## ZrTiSe₃Te [Cm, #8], -3% biaxial strain in the (100) plane
rev-vdW-DF2 results
electronic DOS in a window of about ±0.2 eV centered on the Fermi energy: 0.299 states/eV per atom
strain-induced change in total energy: 16.52 meV atom⁻¹
average in-plane normal stress (+ tensile, − compressive): -3.534 GPa

## intermetallic BaRhPb₃ [I4mm, #107]
DFT-HSE06 results
electronic DOS in a window of about ±0.2 eV centered on the Fermi energy: 0.384 states/eV per atom
Voigt–Reuss–Hill shear modulus: 23.75 GPa
polycrystalline Young's modulus (Hill): 62.50 GPa
elastic tensor component C11: 98.87 GPa
elastic tensor component C12: 28.84 GPa
elastic tensor component C13: 41.59 GPa

## FeB-type titanium monosilicide, +6.75% shear strain between [001] and [010]
LAK results
electronic DOS in a window of about ±0.2 eV centered on the Fermi energy: 0.276 states/eV per atom

## intermetallic LaCuAuSn₂ [I4̄m2, #119]
PBEsol+D3(BJ) results
electronic DOS in a window of about ±0.2 eV centered on the Fermi energy: 0.273 states/eV per atom

## intermetallic NiIr₅ [Cmmm, #65], +2% biaxial strain in the (001) plane
DFT-PBEsol results
electronic DOS in a window of about ±0.2 eV centered on the Fermi energy: 1.253 states/eV per atom
strain-induced change in total energy: 16.93 meV atom⁻¹
average in-plane normal stress (+ tensile, − compressive): 9.811 GPa

## intermetallic AuCu₃Sn₄ [C2/m, #12], -0.8% biaxial strain in the (100) plane
DFT-PBEsol results
electronic DOS in a window of about ±0.2 eV centered on the Fermi energy: 0.315 states/eV per atom
strain-induced change in total energy: 1.460 meV atom⁻¹
average in-plane normal stress (+ tensile, − compressive): -1.379 GPa

## orthorhombic PdSn
DFT-r2SCAN results
electronic DOS in a window of about ±0.2 eV centered on the Fermi energy: 0.231 states/eV per atom

## VPd2Au [R-3m]
DFT (LDA) results
electronic DOS in a window of about ±0.2 eV centered on the Fermi energy: 0.922 states/eV per atom
⟨vF⟩: 4.033 10⁵ m/s

## intermetallic Mg₃La₃CoPd₂ [P6̄2m, #189]
DFT-HSE06 results
electronic DOS in a window of about ±0.2 eV centered on the Fermi energy: 0.607 states/eV per atom

## cesium lithium iridium chloride CsLiIrCl₆ [P312, #149]
MVS results
electronic DOS in a window of about ±0.2 eV centered on the Fermi energy: 0.656 states/eV per atom
spin polarization around the Fermi energy: -98.16 %
largest atomic spin magnetic moment: 0.568 μ_B

## intermetallic TiFe₂Cd [P4/mmm, #123]
rVV10 results
remark: doubtful
electronic DOS in a window of about ±0.2 eV centered on the Fermi energy: 0.723 states/eV per atom
⟨vF⟩: 2.090 10⁵ m/s
spin polarization around the Fermi energy: -72.14 %
Voigt–Reuss–Hill shear modulus: 61.79 GPa
polycrystalline Young's modulus (Hill): 161.3 GPa
elastic tensor component C11: 211.4 GPa

## intermetallic IrCo₄Pt₂ [R3m, #160]
BEEF-vdW results
electronic DOS in a window of about ±0.2 eV centered on the Fermi energy: 1.149 states/eV per atom
spin polarization around the Fermi energy: -29.64 %
largest atomic spin magnetic moment: 1.788 μ_B

## Ba2CaTcO6 [I4/m]
AM05 results
electronic DOS in a window of about ±0.2 eV centered on the Fermi energy: 0.497 states/eV per atom

## TiS [P63/mmc], at 3 GPa
DFT-r2SCAN results
remark: doubtful: the average over energy may be far from the value at the Fermi level itself, and can even change the other way
electronic DOS in a window of about ±0.2 eV centered on the Fermi energy: 0.601 states/eV per atom

## intermetallic PdAu₃Sn₆ [P3m1, #156], -2.4% biaxial strain in the (0001) plane, other dimensions held
TASK results
remark: doubtful: the average over energy may be far from the value at the Fermi level itself, and can even change the other way
electronic DOS in a window of about ±0.2 eV centered on the Fermi energy: 0.354 states/eV per atom

## Zr2OsSi2 [C2/m]
HSE03 results
electronic DOS in a window of about ±0.2 eV centered on the Fermi energy: 0.288 states/eV per atom